BaEuCu2Sb2 (P-3m1); r2SCAN+rVV10; magnetization M: 1.2 μB per atom
C₉H₆FeO₈ (P1̄); r2SCAN+rVV10; magnetization M: 0.0 μB per atom
RbPuCl₆ (P3̄1c); r2SCAN+rVV10; magnetization M: 0.0 μB per atom
CsCoIO₆ (P312); r2SCAN meta-GGA; magnetization M: 0.0 μB per atom
Sr7CaCo2Fe6O24 (Amm2); r2SCAN+U; magnetization M: 0.8 μB per atom
RbBi2F8 (C2/m); r2SCAN meta-GGA; magnetization M: 0.0 μB per atom
Zr₆NiRu₅ (Immm); r2SCAN meta-GGA; magnetization M: 0.0 μB per atom
MoCr₂B₄ (Immm); r2SCAN meta-GGA; magnetization M: 0.0 μB per atom
Ti6InGa (Pm-3); r2SCAN meta-GGA; magnetization M: 0.0 μB per atom
TlFe₂SnO₆ (P1); r2SCAN+U; magnetization M: 0.1 μB per atom
Cs2La10Co2I17 (C2/m); r2SCAN+rVV10; magnetization M: 0.0 μB per atom
Hf₄CoNi (I422); r2SCAN meta-GGA; magnetization M: 0.2 μB per atom